Computed values

r²SCAN predicts that PdPt2Cu (space group P4/mmm) has a ρλ along the worst axis of 7.05 ×10⁻¹⁶ Ω m² and a transport spin polarization of 2 %.